{"formula": "tungsten monosulfide", "sg": "I41md", "case": "keeping the NbS lattice", "xc": "r2SCAN+SOC", "density of states within about 0.2 eV of the Fermi energy [states/eV per atom]": 0.767, "avg. Fermi velocity v_F [10⁵ m/s]": 3.834}
{"formula": "MoPd3", "sg": "Pmm2", "xc": "rev-vdW-DF2", "density of states within about 0.2 eV of the Fermi energy [states/eV per atom]": 1.134, "avg. Fermi velocity v_F [10⁵ m/s]": 3.042}
{"formula": "LaAu5", "sg": "P6/mmm", "xc": "r2SCAN+D3(BJ)", "density of states within about 0.2 eV of the Fermi energy [states/eV per atom]": 0.494}
{"formula": "PtZnIn", "sg": "F-43m", "xc": "DFT-HSE06", "density of states within about 0.2 eV of the Fermi energy [states/eV per atom]": 0.353, "avg. Fermi velocity v_F [10⁵ m/s]": 11.78, "Hill-averaged shear modulus G_H [GPa]": 17.36, "E_VRH [GPa]": 49.34, "C11 [GPa]": 124.9, "C12 [GPa]": 93.16}
{"formula": "HfMg", "sg": "P4/nmm", "xc": "DFT-r2SCAN", "density of states within about 0.2 eV of the Fermi energy [states/eV per atom]": 0.415, "avg. Fermi velocity v_F [10⁵ m/s]": 4.836, "direction-averaged Drude plasma frequency [eV]": 3.889, "in-plane Drude plasma frequency [eV]": 4.323, "intraband plasma energy for polarisation parallel to the c axis [eV]": 2.829, "orientationally averaged ρλ figure of merit [10⁻¹⁶ Ω m²]": 21.52}
{"formula": "TiRh4", "sg": "I4/mmm", "xc": "MS-B86bl", "density of states within about 0.2 eV of the Fermi energy [states/eV per atom]": 1.109}
{"formula": "Mo2IrRh", "sg": "P4/mmm", "xc": "DFT-HSE06", "density of states within about 0.2 eV of the Fermi energy [states/eV per atom]": 0.406, "avg. Fermi velocity v_F [10⁵ m/s]": 8.572}
{"formula": "CaNi2P2", "sg": "I4/mmm", "xc": "DFT-HSE06", "density of states within about 0.2 eV of the Fermi energy [states/eV per atom]": 0.306}
{"formula": "VMo5", "sg": "Cmmm", "xc": "DFT-HSE06", "remark": "doubtful: the k-mesh, or the interpolation on it, may be too coarse", "density of states within about 0.2 eV of the Fermi energy [states/eV per atom]": 0.440}
{"formula": "CaYB4", "sg": "P6/mmm", "case": "on the lattice of CaScB4", "xc": "optB88-vdW", "density of states within about 0.2 eV of the Fermi energy [states/eV per atom]": 0.273}
{"formula": "VSi", "sg": "P213", "case": "keeping the WSi lattice", "xc": "SCAN", "density of states within about 0.2 eV of the Fermi energy [states/eV per atom]": 0.492}
{"formula": "MnNi4Ga3", "sg": "R-3m", "xc": "DFT-r2SCAN", "density of states within about 0.2 eV of the Fermi energy [states/eV per atom]": 0.474, "electron spin polarization in an energy window around E_F [%]": -25.52, "largest on-site spin moment [μB]": 3.805}
{"formula": "Hf2WCu", "sg": "P4/mmm", "xc": "DFT (LDA)", "density of states within about 0.2 eV of the Fermi energy [states/eV per atom]": 0.837, "avg. Fermi velocity v_F [10⁵ m/s]": 4.188}
{"formula": "CdSnZn2Te4", "sg": "C2/m", "case": "+1% biaxial strain in the (010) plane", "xc": "DFT-r2SCAN", "density of states within about 0.2 eV of the Fermi energy [states/eV per atom]": 0.143, "strain-induced change in total energy [meV atom⁻¹]": 1.500, "mean in-plane stress σ_∥ (positive = tensile) [GPa]": 0.895}
{"formula": "Mg3Sc4Ti", "sg": "P4/mmm", "xc": "MS-B86bl", "density of states within about 0.2 eV of the Fermi energy [states/eV per atom]": 0.980}
{"formula": "VMo", "sg": "Imma", "case": "keeping the NbMo lattice", "xc": "optB88-vdW", "density of states within about 0.2 eV of the Fermi energy [states/eV per atom]": 0.926, "avg. Fermi velocity v_F [10⁵ m/s]": 4.000}
{"formula": "WVSiGe3", "sg": "Amm2", "xc": "DFT-r2SCAN", "density of states within about 0.2 eV of the Fermi energy [states/eV per atom]": 0.340, "direction-averaged Drude plasma frequency [eV]": 3.808, "orientationally averaged ρλ figure of merit [10⁻¹⁶ Ω m²]": 16.83}
{"formula": "SrHg2Ga2", "sg": "I4/mmm", "xc": "DFT-HSE06", "density of states within about 0.2 eV of the Fermi energy [states/eV per atom]": 0.371}
{"formula": "ZrNbTi2N4", "sg": "Pmm2", "case": "keeping the ZrNbW2N4 lattice", "xc": "DFT-PBEsol", "density of states within about 0.2 eV of the Fermi energy [states/eV per atom]": 0.505}
{"formula": "ordered Zr0.5Ti0.5PdCuAl", "sg": "P-4m2", "xc": "DFT-HSE06", "density of states within about 0.2 eV of the Fermi energy [states/eV per atom]": 0.315}
{"formula": "CuRh2", "sg": "I4/mmm", "xc": "DFT-r2SCAN", "density of states within about 0.2 eV of the Fermi energy [states/eV per atom]": 1.360, "avg. Fermi velocity v_F [10⁵ m/s]": 3.314, "direction-averaged Drude plasma frequency [eV]": 6.236, "in-plane Drude plasma frequency [eV]": 6.208, "intraband plasma energy for polarisation parallel to the c axis [eV]": 6.292, "orientationally averaged ρλ figure of merit [10⁻¹⁶ Ω m²]": 5.328}
{"formula": "YTi2Al6", "sg": "P6/mmm", "case": "keeping the YSc2Al6 lattice", "xc": "DFT-HSE06", "density of states within about 0.2 eV of the Fermi energy [states/eV per atom]": 0.401}
{"formula": "HfZr2Cu", "sg": "P4/mmm", "case": "(001) in-plane biaxial strain of +0.8%", "xc": "DFT-HSE06", "density of states within about 0.2 eV of the Fermi energy [states/eV per atom]": 0.622, "avg. Fermi velocity v_F [10⁵ m/s]": 3.163, "strain-induced change in total energy [meV atom⁻¹]": 1.450, "mean in-plane stress σ_∥ (positive = tensile) [GPa]": 1.165}
{"formula": "Zr2Al", "sg": "P63/mmc", "case": "keeping the Ti2Al lattice", "xc": "LAK", "density of states within about 0.2 eV of the Fermi energy [states/eV per atom]": 0.642}